Computed values

RhFe2Cr [I4/mmm, tetragonal]
functional: MACE-MPA-0 (machine-learned potential)
softest optical mode frequency at q = 0 (negative if unstable): 150.9 cm^-1